DFT results

| Compound | Symmetry | Case | Method | Remark | Result |
|---|---|---|---|---|---|
| AlInSc$_{4}$N$_{6}$ | Pmm2 | Sn$_\text{In}$ defect, 1 in 4 | r²SCAN+rVV10 | - | substitution energy 0.41 eV |
| HgK$_{2}$GeSe$_{4}$ (100) | I-42m | 15.9 Å film | vdW-DF3-opt1 | - | electron affinity 4.08 eV |
| Ca2Rh3Zn | R-3m | neutral Rh vacancy, 24-atom cell | r²SCAN+SOC | - | density of states within about 0.4 eV of the Fermi energy 0.696 states/eV per atom |
| InAu$_{2}$Ca | Fm-3m | Cd$_\text{Au}$ defect, 1 in 16 | r²SCAN+SOC | - | density of states within about 0.4 eV of the Fermi energy 0.356 states/eV per atom |
| Ti4CuAl3 | P3m1 | In substituting for Al (next to 9 Al and 3 Cu), 1 in 12 | r2SCAN meta-GGA | - | lattice parameter a 2.897 Å; unit-cell edge length c 17.99 Å; average bond length at the dopant site (12 nearest neighbors) 2.859 Å; volumetric strain based on volume per atom 1.755 % |
| niobyl arsenate (NbAsO$_{5}$) | P4/n | (100) slab, 16.5 Å film | MS0 | doubtful: it includes the strain energy of another functional's geometry | surface energy γ 1.05 J/m² |
| Ag$_{2}$GeSiS$_{4}$ (110) | Pmn2$_{1}$ | 10.3 Å film | TASK | - | electron affinity 2.91 eV |
| Mo$_{4}$TaTi (010) | Cmmm | 9.5 Å film | EAM (force field) | - | surface energy γ 2.46 J/m² |
| Ir$_{3}$Y$_{5}$ | Cc | - | r2SCAN meta-GGA | - | lattice parameter a 12.67 Å; lattice parameter b 11.01 Å; unit-cell edge length c 6.267 Å |
| Ru3GaAl2 | Cmmm | neutral Ru vacancy (next to 6 Al and 2 Ga), 24-atom cell, from the pure elements | AM05 | doubtful: it includes the strain energy of another functional's geometry | defect formation energy 1.66 eV |
| CuAg | Cmmm | - | GGA-PBEsol | - | bulk modulus B 136 GPa |
| In6Se3S5 | Cm | - | r2SCAN meta-GGA | - | average distance d$_{avg}$ from S to the 4 nearest atoms 2.651 Å; average distance d$_{avg}$ from Se to the 4 nearest atoms 2.757 Å |